Computed values

| Formula | Space group | Case | Method | Workfunction [eV] |
|---|---|---|---|---|
| Sc$_2$Ni$_6$Si(0001) | P$\bar{3}$m1 | slab thickness = 21.2 Å | PBEsol | 4.73 |
| LaIrSbO(100) | P4/nmm | slab thickness = 8.4 Å | PBEsol | 3.59 |
| RuAl$_{12}$(001) | Im$\bar{3}$ | slab thickness = 7.5 Å | HSE06 | 3.91 |
| Ti$_4$InGeN$_2$(11$\bar{2}$0) | P$\bar{6}$m2 | slab thickness = 4.5 Å | vdW-DF3-opt1 | 3.71 |
| Sc$_2$RhZn(110) | Fm$\bar{3}$m | slab thickness = 6.9 Å | HSE06 | 3.67 |
| Pt$_3$GeBi$_5$(10$\bar{1}$0) | P31m | slab thickness = 22.7 Å | PBEsol | 4.23 |
| Y$_3$Au$_2$Zn(110) | P4/mmm | slab thickness = 12.6 Å | HSEsol | 3.49 |
| Sn$_4$PSe$_3$(100) | I4/mmm | slab thickness = 8.7 Å | r2SCAN | 4.23 |